| Compound | Space group | Theory | Result |
|---|---|---|---|
| Mg2HgTe3 | Imm2 | r²SCAN+rVV10 with independent particles and r²SCAN+rVV10's gap, where absorption reaches 1 per μm | threshold energy hν for an absorption coefficient of 1 per micron 1.76 eV |
| K2SrZn2O4 | C2/m | r²SCAN with independent particles and HSE06's gap, at 589 nm | double refraction at 589 nm (if that is longer than the direct-gap wavelength) 0.111; refractive index at 589 nm (for photon energies below the direct gap) 1.80 |